DFT results

Task: estimate the PET-MAD-S 1.6 (machine-learned potential) result for a neutral missing N atom (site 2 of 3) in trigonal C1 N3 Nb4 Ta4 in P3m1, trigonal (48-atom cell, from the pure elements).
Answer: formation energy 3.08 eV

Q: What does WC give for the (100) surface of monoclinic Pd2 Pt8 Rh1 in C2/m, monoclinic (6.8 Å film)?
A: The density of electronic states g(E) within roughly 0.2 eV on either side of the Fermi level is 1.780 states/eV per atom.

Task: estimate the vdW-DF2 result for the (11-20) surface of rhombohedral Br6 Hg2 Na1 Rb1 in R-3, rhombohedral (14.2 Å film) (remark: doubtful: the cells may differ in a second way, such as a distortion that only some of them made, so their differences needn't come from the stated change).
Answer: ionization potential (IP) 7.07 eV

Q: What does r2SCAN-L give for cubic Al12 V1 in Im-3, cubic?
A: The density of electronic states g(E) within roughly 0.4 eV on either side of the Fermi level is 0.522 states/eV per atom.

Q: What does HISS give for Si substituting for O (next to 1 Ni) in rhombohedral Ba3 Ni1 O4 in R-3c, rhombohedral (12.5% Si)?
A: The calculated widest DOS gap near the Fermi level E_F is 1.328 eV, the calculated HOMO-LUMO energy gap ΔE_HL is 1.328 eV, the net spin magnetic moment per cell is 4 Bohr magnetons and the largest atomic spin magnetic moment is 1.565 Bohr magnetons.

Q: What does r2SCAN give for tetragonal Pt1 Ru1 Ta2 in I4/mmm, tetragonal?
A: The density of electronic states g(E) within roughly 0.4 eV on either side of the Fermi level is 0.693 states/eV per atom.

Q: What does PBEsol give for the (010) surface of Rb2Li2PbO4 in C2/m (5.1 Å film)?
A: The calculated bandgap is 0.00 eV.

Task: estimate the MACE-MPA-0 (machine-learned potential) result for the (110) surface of tetragonal Ir1 Pt1 Sc2 in P4/mmm, tetragonal (6.8 Å film).
Answer: specific surface energy 1.34 J m⁻²

Task: estimate the r2SCAN result for Se substituting for Te (next to 2 Cd and 2 Hg) in monoclinic Cd4 Hg1 S3 Te2 in Cm, monoclinic (1 in 6).
Answer: energy of substitution -0.34 eV

Task: estimate the r2SCAN result for the (010) surface of orthorhombic Ga1 Sc2 Te1 in Cmcm, orthorhombic (11.0 Å film).
Answer: specific surface energy 0.18 J m⁻²

Q: What does HSE06 give for the (100) surface of tetragonal Cd1 Se4 Te1 Zn4 in I-4m2, tetragonal (4.1 Å film)?
A: The calculated smallest valence-to-conduction band gap at the same k-point is 2.848 eV.

Task: estimate the r2SCAN+rVV10 result for a neutral missing S atom (next to 1 Cd and 3 Zn) in monoclinic Cd2 S3 Se2 Zn3 in Cm, monoclinic (30-atom cell, from the pure elements) (remark: doubtful: it includes the strain energy of another functional's geometry).
Answer: formation energy 3.68 eV